First-principles data

fcc silver(110) deposited on cubic gallium antimonide (110), lattice match 4; r2SCAN+rVV10; shortest distance across 2.51 Å; interface dipole -0.247 eV
Hf2TiN2 in Immm; r2SCAN; bulk modulus 209 GPa
tetragonal cadmium diarsenide (110) deposited on orthorhombic ScAlN2(100) [wurtzite (11-20)]; r2SCAN+rVV10; work of separation 1.11 J/m²; shortest distance across 2.13 Å; interface dipole 0.890 eV
cubic titanium nitride (100) deposited on cubic potassium zinc fluoride (100), lattice match 2; r2SCAN+rVV10; shortest distance across 1.95 Å; interface dipole -0.370 eV